First-principles data

## Ta2C (space group P-3m1), Ga migration by the vacancy mechanism, on Ta's site, paired with a vacancy of Ta
RPBE on r2SCAN geometries results
remark: not checked against measurements; activation energies built on it missed their lab check
E<sub>m</sub> in the (001) plane: 3.52 eV
upper bound on the migration barrier for three-dimensional diffusion: 5.26 eV
highest saddle-point energy for solute jumps, relative to the most stable solute–vacancy pair: 3.52 eV